Simulation summary

solid Ta(C5Me5)2H3, molecular crystal, space group P21/c, 8 formula units per primitive cell
functional: rev-vdW-DF2
mass density: 1.660 g/cm3
unique-axis lattice constant: 18.868 Å

titanium carbide (TiC) (Fm-3m), He bound to the Ti vacancy, He at Ti vacancy, 5 Ti and 14 C neighbours, host C displaced off lattice sites, vacancy formation included, He gas and elemental Ti references
functional: DFT (r2SCAN)
remark: not checked against measurements
solution energy E_sol excluding zero-point energy: 8.15 eV
zero-point-corrected energy of solution ΔE_sol: 8.20 eV

single Mn atom adsorbed on TiN(111) with a monolayer of NH in the positions the next N layer would occupy
functional: RPBE
remark: the same calculation in r2SCAN+rVV10 missed its lab check on metal adatoms; functionals disagree on its spin; an idealized termination
E_ads (vs. isolated atom, negative = bound): -1.541 eV

TiSi2 (Cmcm), Mn on Ti's site, rich limits set by the pure elements or spontaneous vacancies, ignoring other compounds
functional: PBEsol on r2SCAN geometries
remark: not checked against measurements
solution energy of Mn under Ti-rich conditions, relative to bulk Mn: 2.09 eV
solution energy of Mn under Si-rich conditions, relative to bulk Mn: 0.07 eV

Si-Si bond breaking by HF in the presence of H3O⁺ in water for silicon modeled as a SiH2F-SiH3 cluster, associative mechanism, 3 additional explicit waters, preformed etchant complex at 1 mol/L
functional: LC-ωPBE-D3(BJ)/SMD//B3LYP-D4
remark: this method missed its lab check
Gibbs free energy of association of the separated reactants into the reactant complex at 25 °C: 34.4 kJ mol⁻¹
relative Gibbs energy of the intermediate adduct (25 °C, separated reactants taken as zero): 44.2 kJ mol⁻¹
relative Gibbs free energy of transition state 2 at 25 °C (Si–Si bond cleavage and H transfer, separated reactants taken as zero): 133.2 kJ mol⁻¹
ΔGPC relative to isolated reactants (T = 25 °C): -77.8 kJ mol⁻¹

o-HfO2 (Pca2_1), Y_Hf–N_O pair, net charge +1, oxygen site of coordination number 3, defect symmetry C1
functional: RPBE at r2SCAN's lattice
N–O bond length at the defect: 1.391 Å

a-In-Ga-O (cation ratio In:Ga = 1:5), O atom (bonded to 3 Ga; 2.65 Å from the defect) at interstitial H (charge +1; as a hydroxyl; nearest metals Ga at 2.4 Å, Ga at 2.5 Å, In at 2.5 Å, Ga at 2.7 Å and Ga at 3.3 Å)
functional: HSE06 on r2SCAN geometries
remark: such values missed their lab check; a learned potential made the glass
nuclear quadrupole coupling constant C_Q of ¹⁷O: 7.59 MHz

interstitial oxygen in amorphous indium gallium zinc oxide (In:Ga:Zn = 1:1:2), at a site where it rests at charge 0 as a peroxide ion, with O bonded to In at 2.17 Å, Zn at 2.25 Å, In at 2.31 Å, and O bonded to Zn at 1.95 Å, In at 2.12 Å
functional: HISS
remark: a learned potential made the glass; not checked against measurements, and a related check on crystals missed; a single hole may be bound too weakly; one site in one model
effective electron correlation energy (U): -1.10 eV

bare Co(0001), Cl atom (in ClGa; bonded to Ga) of reacted GaCl3 (split into ClGa (on Co) and 2 × Cl (on Co)), coverage 1.19 per nm²
functional: r2SCAN ΔSCF on r2SCAN+rVV10 geometries
remark: its lab check passed, but had no case like this; other products may be lower; a charge-transfer final state, so the main line may lie higher
Cl 2p3/2 core-level binding energy (CLBE, Fermi-level reference, aligned to one measured peak): 198.47 eV

short-circuited capacitor of orthorhombic Pca2_1 Hf0.5Zr0.5O2(001) with HfN(001) electrodes, tFE = 8 cation layers, ordered cations, B1-HfN strained to the FE lattice, abrupt monodomain model, P vs. cubic fluorite
functional: RPBE on r2SCAN+rVV10 geometries
remark: the same calculation in r2SCAN+rVV10 missed its lab check; includes any change in the interface's bonding
ΔφBn on switching P from pointing toward the electrode to pointing away from it: 0.92 eV

second transition state in the aqueous cleavage of the Si-O bond of Si(OH)F2-OH by H2PO4⁻, 3 further explicit waters, etchant at 1 mol/L, associative path; at this point: H transfer
functional: B3LYP-D4/C-PCM
internuclear distance of the scissile Si–O bond to the leaving group: 1.812 Å
imaginary-mode frequency νi (magnitude): 555 cm^-1

low-cristobalite SiO2(101) carrying 4.9 single (Q³) SiOH groups per 100 Å², reaction O-Sn(OMe)3* + H2O → O-Sn(OH)(OMe)2* + MeOH (co-reactant's ligand exchange; following O-H* + Sn(OMe)4 → O-Sn(OMe)3* + MeOH; the grafted Sn is bonded to one O and one OH of the surface), cell area 1.63 nm²
functional: transition-state theory on rev-vdW-DF2//r2SCAN+rVV10
remark: r2SCAN+rVV10 missed its lab check on barriers; the products lie above the transition state
log10(k/s⁻¹) from the adsorbed state at 100 °C: 8.8
log10(k/s⁻¹) from the adsorbed state at 200 °C: 9.7
log10(k/s⁻¹) from the adsorbed state at 300 °C: 10.3
log10(k/s⁻¹) from the adsorbed state at 400 °C: 10.8

cuprite (Cu2O), P_i center, ground-state configuration along the migration path
functional: DD-r2SCAN
remark: a rival form or path lies close; not checked against measurements
algebraically smallest eigenvalue of Pij, the elastic dipole tensor, in the +1 charge state with EF at the valence-band edge (positive if the crystal expands): 10.2 eV
elastic dipole P_mid (intermediate eigenvalue, positive for outward expansion of the crystal), charge +1, EF = VBM: 11.3 eV
maximum eigenvalue of the elastic dipole tensor Pij for q = +1 and EF = E_VBM (positive = expansive): 11.5 eV

yttrium–oxygen bond rupture by H2O2 in water, with the oxygen–oxygen bond preserved, for the Y(OH)2(H2O)–OSi(OH)3 cluster representing yttrium silicate, 3 added explicit waters, c(etchant) = 1 mol/L, via initial addition of the new group to the metal
functional: LC-ωPBE-D3(BJ)/SMD//B3LYP-D4
remark: this method missed its lab check; the change with temperature is unreliable; the metal has fewer neighbors than in many solids, so may react far more easily than its film; the metal may hold too few waters; ωB97M-V's barriers on metals are below measured ones; forms with a further bridge, which can be much lower, were left out
common logarithm of the transition-state theory (TST) rate per bond per second in 1 molar etchant at 80 °C: 7.6

HfF4(-111) surface, reaction Hf(acac)* + 3 F* → Hf vacancy + HfF3(acac)(g) at a top Hf atom (originally bonded to 6 F), 1.78 nm² supercell
functional: rev-vdW-DF2//r2SCAN+rVV10
remark: not checked against measurements
energy cost of releasing the etch product from the surface into the gas phase: 2.85 eV

ordered Hf0.5Zr0.5O2 (Pc), Ga_Hf–C_O pair, polar ortho. phase, Hf and Zr (001) planes stacked alternately, O site of coordination number 3, net charge +3, C1 defect symmetry
functional: RPBE at r2SCAN's lattice
remark: the structure may be metastable in r2SCAN
average distance between the defect C atom and 3 neighboring O atoms: 1.430 Å